Simulation summary

BeFO4PRa (space group Cc) by r2SCAN → calculated electronic band gap 6.61 eV
Rb6CdBr8 (space group Fm-3m) by HSE06 → calculated electronic band gap 4.61 eV